[r2SCAN] Sr4Ag3Au5 in Pm: Sr 4d partial density of states at the Fermi level per eV per Sr atom = 0.35, Ag 4d partial density of states at the Fermi level per eV per Ag atom = 0.025, Au 5d partial density of states at the Fermi level per eV per Au atom = 0.038
[r2SCAN] TaAuAl in I4mm: Ta 5d partial density of states at the Fermi level per eV per Ta atom = 1.05, Au 5d partial density of states at the Fermi level per eV per Au atom = 0.14, Al 3p partial density of states at the Fermi level per eV per Al atom = 0.22
[r2SCAN] Mg2Rh4InGe in No. 123: Rh 4d partial density of states at the Fermi level per eV per Rh atom = 0.28, In 5s partial density of states at the Fermi level per eV per In atom = 0.037, In 5p partial density of states at the Fermi level per eV per In atom = 0.12, Ge 4s partial density of states at the Fermi level per eV per Ge atom = 0.024, Ge 4p partial density of states at the Fermi level per eV per Ge atom = 0.14
[r2SCAN] V5Rh6Zn in Immm: V 3d partial density of states at the Fermi level per eV per V atom = 0.77, Rh 4d partial density of states at the Fermi level per eV per Rh atom = 0.26, Zn 3d partial density of states at the Fermi level per eV per Zn atom = 0.015
[r2SCAN] Zr3Ge2 in P4/mbm: Zr 4d partial density of states at the Fermi level per eV per Zr atom = 1.05, Ge 4s partial density of states at the Fermi level per eV per Ge atom = 0.008, Ge 4p partial density of states at the Fermi level per eV per Ge atom = 0.15
[r2SCAN] ScNiCuAl in No. 216: Sc 3d partial density of states at the Fermi level per eV per Sc atom = 0.73, Ni 3d partial density of states at the Fermi level per eV per Ni atom = 0.58, Cu 3d partial density of states at the Fermi level per eV per Cu atom = 0.15, Al 3p partial density of states at the Fermi level per eV per Al atom = 0.45
[r2SCAN] Sc3As2Se in Immm: Sc 3d partial density of states at the Fermi level per eV per Sc atom = 0.51, As 4s partial density of states at the Fermi level per eV per As atom = 0.002, As 4p partial density of states at the Fermi level per eV per As atom = 0.062, Se 4p partial density of states at the Fermi level per eV per Se atom = 0.052
[r2SCAN] Ta10W in No. 12: Ta 5d partial density of states at the Fermi level per eV per Ta atom = 0.96, W 5d partial density of states at the Fermi level per eV per W atom = 0.65
[r2SCAN] Ti2MoSn in No. 123: Ti 3d partial density of states at the Fermi level per eV per Ti atom = 0.85, Mo 4d partial density of states at the Fermi level per eV per Mo atom = 0.28, Sn 5s partial density of states at the Fermi level per eV per Sn atom = 0.008, Sn 5p partial density of states at the Fermi level per eV per Sn atom = 0.12
[r2SCAN] SrZnSi in No. 194: Sr 4d partial density of states at the Fermi level per eV per Sr atom = 0.28, Zn 3d partial density of states at the Fermi level per eV per Zn atom = 0.005, Si 3p partial density of states at the Fermi level per eV per Si atom = 0.13
[r2SCAN] LaNiCu2Al4 in R-3m: La 5d partial density of states at the Fermi level per eV per La atom = 0.73, La 4f partial density of states at the Fermi level per eV per La atom = 0.085, Ni 3d partial density of states at the Fermi level per eV per Ni atom = 0.38, Cu 3d partial density of states at the Fermi level per eV per Cu atom = 0.076, Al 3p partial density of states at the Fermi level per eV per Al atom = 0.30
[r2SCAN] LuPtAl in No. 62: Lu 5d partial density of states at the Fermi level per eV per Lu atom = 0.47, Lu 4f partial density of states at the Fermi level per eV per Lu atom = 0.002, Pt 5d partial density of states at the Fermi level per eV per Pt atom = 0.14, Al 3p partial density of states at the Fermi level per eV per Al atom = 0.36